formula, space group, functional, formation energy [eV per atom]
tetragonal ScYGe, "P4/nmm, #129", vdW-DF3-opt2, -0.78